Formula  Case  Functional  Remark  Result
chlorinated rutile TiO2(110), with 2.6 terminal Cl and 2.6 bridging Cl per nm²  F atom (bonded to Ti of the surface) of reacted F2 (split into 2 × F (on Ti)), coverage 0.87 per nm²  r2SCAN+rVV10  other products may be lower  F(adsorbate)-Ti(surface) bond distance 1.76 angstrom; perpendicular height above the outermost heavy atom of the adsorbate-free substrate -0.5 angstrom
Ir(111), with a quarter layer of O in fcc hollows (2×2)  F atom (bonded to Ti; one of 2 alike) of intact adsorbed TiF4, coverage 0.98 per nm²  r2SCAN+rVV10  partly dissociated, with a bond stretched by over 18%; a bond of the surface opens  d(F–Ti) 1.78 angstrom; perpendicular height above the outermost heavy atom of the adsorbate-free substrate 2.3 angstrom